1. InGaZnO4 (amorphous), reaction In-O + H2O → In-OH + H-O of one molecule with one In-O bond, a single bond of length 2.13 Å selected for low TS energy, target In bound to 5 O, departing O bound to 1 Ga plus 2 In at 94° and 120° from the bond: transition-state theory on r²SCAN+rVV10 (remark: not checked against measurements; a learned potential made the glass; other bonds change too; the search is unsure in glasses with a metal; the attacked bond doesn't fully break; no tunnelling or back reaction) log10(r/s⁻¹) for the per-bond rate r at 400 °C and an equilibrium gas pressure of 1 bar 4.9, log10(r/s⁻¹) for the per-bond rate r at 900 °C and an equilibrium gas pressure of 1 bar 4.9
2. a single Pt adatom on Al(111): r²SCAN+rVV10 (remark: this method missed its lab check on barriers) surface migration energy by the hopping mechanism, easiest direction 0.097 eV, exchange-mechanism migration barrier of the adatom at the surface 0.547 eV
3. the reaction CH3CHC(O)CHCHCHCH* + O* → CH3CHC(O)CHCHCHC* + OH* on Ir(111): r²SCAN+rVV10//rev-vdW-DF2 (remark: not checked against measurements) reaction energy with each species adsorbed separately 0.23 eV
4. aqueous-phase [TiF3(OH)(H2O)2], distorted octahedron, spin multiplicity 1: ωB97M-V/SMD//B3LYP-D4 with no outer waters Ti partial atomic charge (IAO) 1.61 e, average IAO charge per F ligand -0.53 e, IAO group charge averaged over the water ligands 0.15 e, hydroxide ligand IAO charge -0.31 e, IAO charge on the most positive H 0.437 e
5. C2H6 adsorbed on a bare CoSi2(111) slab with a Si-Co-Si surface trilayer, intact molecule, surface coverage 0.91 nm^-2: r²SCAN+rVV10 (remark: not checked against measurements) Ead (negative values indicate attraction to the surface) -0.20 eV
6. 4H-silicon carbide, P–O defect pair (P_Si–O_C), 4H polytype, charge +1, on the Si site with 4 C at 1.88 to 1.89 Å and the C site with 4 Si at 1.88 to 1.90 Å, atom: O with 3 Si at 1.78 to 1.82 Å, part of the defect: r²SCAN ΔSCF (remark: such values missed their lab check) O 1s core-level shift with respect to O_C in the +2 charge state -1.25 eV, O 1s initial-state CLS vs. O_C (q = +2) -1.81 eV, O 1s XPS shift due to final-state effects (referenced to oxygen substituting for carbon in the +2 charge state) 0.56 eV
7. tetragonal SnO2 (P42/mnm) with 6.25% of the Sn atoms replaced by Mo (1.7×10²¹ cm⁻³), periodically doped with neutral impurities, r2SCAN cell parameters from before doping, excluding SOC: r²SCAN (remark: not checked against measurements; dopant states pin the Fermi level, so the carrier count is an estimate) Mo contribution to the conduction band minimum 1.5 %, spin splitting at the bottom of the conduction band (E_minority − E_majority) 0.019 eV
8. Ni segregant at the N-terminated Cu(111)/TiN(111) coincidence interface, solute coverage 1 atom per 0.66 nm², 4:3 coincidence cell, 30° rotation, TiN strained -2.4% and -2.4%: r²SCAN (remark: not checked against measurements; an idealized interface, with no sites tried inside the TiN) solute segregation energy to the free TiN fracture surface relative to a substitutional site in bulk Cu (negative if bound) -0.26 eV
9. hydroxylated m-HfO2(-111) with 2.3 terminal and 2.3 bridging OH groups per nm², band of the O-H stretch of OH bonded to two Hf (one mode per cell) at the reacting site after the step OH* + EtSH → SEt* + H2O, 1.3 nm² per periodic cell: r²SCAN+rVV10 (remark: not checked against measurements; the product may have lower forms) infrared band strength per cell for out-of-plane polarisation 11 km/mol
10. MoSi2 (molybdenum disilicide) [I4/mmm], Ag diffusion by exchange with a vacancy, occupying the Si lattice site, associated with a missing Si atom: PBEsol on r²SCAN geometries (remark: not checked against measurements; may not be converged with the cell's size) solute–vacancy binding enthalpy at 0 K (positive when the pair is bound) -0.33 eV
11. surface reaction HCHO_ads → HCO_ads + H_ads on NiSi(010) terminated by both Ni and Si atoms (axis convention b < a < c): RPBE//rev-vdW-DF2 (remark: not checked against measurements) reaction energy with each species adsorbed separately 0.42 eV
12. Mo(110) with 0.9 F per nm² on its terrace, etch step *MoOF + *F → MoOF2(g) (the Mo is an adatom, and takes F from the terrace), 1.12 nm² cell: r²SCAN+rVV10 (remark: not checked against measurements; the open-shell product is less sure) overall activation energy with desorption included, taken as the largest climb from any state to a later one 5.12 eV
13. a Ge dangling bond (backed by two Ge and one O) near the interface of SiO2 on Ge(001), 0.6 Å into the Ge from interface 1, total charge 0, reaction: Ge• + H2O → Ge-OH + H: LC-ωPBE (remark: one path at one site in one model; the bonds that change differ from those named; the released atom ends up bonded, not free; an end point may not be fully relaxed; not checked against measurements) ΔETS vs. DB⁰ + H2O(g) 1.17 eV, energy of the final state with respect to the neutral dangling bond plus free H2O 0.54 eV
14. amorphous In-Ga-Zn oxide (In:Ga:Zn = 2:2:1), Ga atom (bonded to 5 O; 3.43 Å from the defect) at interstitial H (charge -1; as H on metal; nearest metals Zn at 1.6 Å, In at 2.3 Å, In at 2.6 Å, Ga at 3.4 Å and In at 3.6 Å): LAK on r²SCAN geometries (remark: such values missed their lab check; a learned potential made the glass; usually not the lowest form at this charge) C_Q (e²qQ/h) of ⁷¹Ga 19.8 MHz
15. gas-phase reaction Hf(MeCp)Et3 → Hf(MeCp)HEt2 + C2H4: PBE0-D3(BJ) (remark: not checked against measurements) enthalpy change of the reaction at 298 K 129.4 kJ/mol, reaction entropy ΔSr (298 K, 1 bar) 143 J/(mol K)
16. gaseous InH2(NHMe), name: dihydrido(methylamido)indium: binary-encounter-Bethe (BEB) theory on Hartree-Fock orbitals with an ωB97M-V threshold (remark: not checked against measurements) kiz (Maxwellian, Te = 2 eV) 4.2e-16 m³/s, kiz (Maxwellian, Te = 3 eV) 2.8e-15 m³/s, kiz (Maxwellian, Te = 5 eV) 1.6e-14 m³/s, kiz (Maxwellian, Te = 10 eV) 7.5e-14 m³/s
17. silicon (space group Fd-3m) with a substitutional gallium concentration of 1.5×10²¹ atoms/cm³ (3.12 at.%), periodically doped with neutral impurities, r2SCAN cell parameters from before doping, excluding SOC: HSE06 on r²SCAN geometries (remark: not checked against measurements) band velocity at EF normalised to the undoped value after correction for band folding by the dopant array 1.02, spectral weight of the band crossing EF after unfolding 80 %, Ga-derived fraction of the band at the Fermi level EF 10 %, pre-doping band weight on the replaced atom at EF 3.1 %
18. N_O in amorphous In-Ga-Zn-O (In:Ga:Zn = 10:1:1), O site whose first coordination shell was In, Zn, In and In at 2.08, 2.09, 2.11 and 2.52 Å, respectively: DD-PBE0 (remark: a learned potential made the glass; not checked against measurements, and a related check on crystals missed; one site in one model; may include the glass's own relaxation) (+1/-1) charge transition level below the CBM 0.70 eV, (+1/-1) charge transition level above the VBM 1.92 eV
19. gas-phase reaction ScCl2(OMe) → ScCl2 + OMe: a collision-limit estimate on PBE0-D3(BJ) (remark: not checked against measurements) log10(k∞,max/s⁻¹) at 200 °C -34.1, log10(k∞,max/s⁻¹) at 300 °C -25.1, log10(k∞,max/s⁻¹) at 400 °C -18.7
20. SnO2 (P42/mnm) with W on 2.08% of the Sn sites (5.7×10²⁰ cm⁻³), periodic array of neutral dopants, at the undoped r2SCAN lattice, no spin-orbit coupling: LAK on r²SCAN geometries (remark: not checked against measurements; one dopant per cell can't show mixed charge states) n/ND 1
21. amorphous Ga2O3, Ga atom (neighbours O at 1.85, 1.90, 1.98 and 2.24 Å; nearest metal Ga at 3.00 Å; 1.95 Å from the defect) with the most spin in its sphere at an O vacancy (charge +1; the missing O was bonded to 3 Ga; nearest metals Ga at 1.7 Å, Ga at 2.0 Å, Ga at 2.3 Å, Ga at 3.3 Å and Ga at 3.3 Å): HSE06 on r²SCAN geometries (remark: not checked against measurements; a learned potential made the glass; this method's Ga and In couplings were 30 to 70% too small in two measured radicals; the isotropic part lacks core polarization; this form is never the stable one in HSE06) ⁶⁹Ga isotropic hyperfine coupling constant 1604 MHz, principal ⁶⁹Ga hyperfine coupling constant of smallest magnitude 1542 MHz, ⁶⁹Ga hyperfine principal value (intermediate in magnitude) 1544 MHz, gallium-69 principal hyperfine parameter A of largest magnitude 1726 MHz
22. diamond cubic silicon [Fd-3m], interstitial Ca, lowest-energy configuration for each charge state: HSE06 (remark: the spin is unsure) change in defect formation energy at -1.5% volumetric strain under hydrostatic deformation, charge state 0 170 meV, change in defect formation energy at +1.5% volumetric strain under hydrostatic deformation, charge state 0 -165 meV
23. the gas-phase reaction GaCl2(OH) → GaCl(OH) + Cl: ωB97M-V//PBE0-D3(BJ) (remark: not checked against measurements) bond-breaking enthalpy at 298 K 407.2 kJ/mol, reaction Gibbs free energy at 298 K and 1 bar 367 kJ/mol, reaction Gibbs free energy at 500 K and 1 bar 340 kJ/mol, reaction Gibbs free energy at 700 K and 1 bar 313 kJ/mol
24. the reaction RuH(PF3)* → Ru(PF3)* + H* on Ru/Si-terminated CsCl-type RuSi(110): RPBE//rev-vdW-DF2 activation energy (Ea) relative to the adsorbed reactant state 0.63 eV